{"compound": "anatase-phase TiO2 in which 2 Ga and 1 W replace Ti atoms in a cell of 8 formula units", "system": "lowest arrangement found, stress-free, space group Cm", "method": "r2SCAN+rVV10", "remark": "not checked against measurements", "mean Ti–X distance (X = bonded atom) [Å]": 1.943, "effective coordination number (ECoN) of Ti": 5.8, "mean Ga–X distance (X = bonded atom) [Å]": 1.968, "effective coordination number (ECoN) of Ga": 5.9, "mean W–X distance (X = bonded atom) [Å]": 1.906, "effective coordination number (ECoN) of W": 5.9}
{"compound": "wz-AlN:Mg,V with 33.3% Mg and 16.7% V as percentages of all cation sites", "system": "stress-free, one quasi-random Al24Mg16V8N48 cell, single domain", "method": "DFT-LDA", "remark": "the same calculation in r2SCAN+rVV10 missed its lab check; the gap is narrow, which makes responses unsure; functionals disagree widely", "piezoelectric coefficient d33 [pm/V]": 32.4, "effective piezoelectric coefficient d33,f of a clamped film along c [pm/V]": 17.20}
{"compound": "surface reaction Al(CH3CH(CH2)CH3)2(ads) + Ta(CH3)3Cl2(ads) → Al(CH3CH(CH2)CH3)2Cl(ads) + Ta(CH3)3Cl(ads) on Al-terminated Al3Ta(110)", "method": "r2SCAN+rVV10//rev-vdW-DF2", "remark": "the same calculation in rev-vdW-DF2 missed its lab check; an adsorbed state has a lower form, perhaps behind a barrier; a lower minimum lies just before the saddle; further bonds break past the saddle; the top lies below the separated reactants or products", "activation energy relative to the separately adsorbed reactants [eV]": -0.69}
{"compound": "wz-AlN:Li,V with 4.17% Li and 4.17% V as percentages of all cation sites", "system": "stress-free, one quasi-random Al44Li2V2N48 cell", "method": "DFT-LDA", "remark": "the same calculation in r2SCAN+rVV10 missed its lab check", "ion-clamped dielectric constant perpendicular to c": 4.90, "ε_zz^∞ (z ∥ c)": 5.23}
{"compound": "RuCl2(CO)2* → RuCl2(CO)* + CO* on Ru(0001)", "method": "r2SCAN+rVV10//rev-vdW-DF2", "remark": "the same calculation in rev-vdW-DF2 missed its lab check", "reaction barrier measured from the adsorbed reactant [eV]": 0.54}
{"compound": "amorphous SiO2 with one OH group to six Si (modelled as Si36O75H6)", "system": "reaction Si-OH + NH3 → Si-NH2 + H2O of one molecule with one Si-OH bond, at one 1.61 Å bond picked for a low transition state, with the attacked Si bonded to 4 O, and the leaving O to 1 H and 1 Si at an angle of 125° to the bond", "method": "PBE0-D3(BJ) on r2SCAN+rVV10 geometries", "remark": "barely checked against measurements; the glass is a bond-switching model; other bonds change too; probably about 0.2 eV too low, to judge by coupled cluster on molecules; includes the molecule's move from another atom, where it may react more easily", "ΔE‡ relative to the molecule's lowest minimum beside the bond [eV]": 1.27}
{"compound": "aqueous cleavage of the Si-O bond of Si(OH)2-O in the ring Si(OH)2O(Si(OH)2O)3 (a cluster model of SiO2) by water (helped by H3PO4)", "system": "3 further explicit waters, etchant at 1 mol/L, associative path", "method": "r2SCAN-D4/SMD//B3LYP-D4", "remark": "this method missed its lab check", "effective activation Gibbs energy at 25 °C (maximum rise above the lowest preceding minimum, reactants included) [kJ mol⁻¹]": 77.4, "common logarithm of the transition-state theory (TST) rate per bond per second in 1 molar etchant at 25 °C": -0.8}
{"compound": "SiC (silicon carbide)", "space_group": "P63mc", "system": "Li occupying an interstitial site at a (3,1)-type single Shockley fault lying in the (0001) plane, 4H polytype, Zhdanov numbers counted towards the Si face, charge +1", "method": "r2SCAN (VASP)", "remark": "not checked against measurements; uncertain by about 0.005 eV from the potential step across the fault", "energy of segregation from the guest's lower-energy side of the polar fault to its preferred site within or next to the fault (negative when bound) [eV]": 0.015}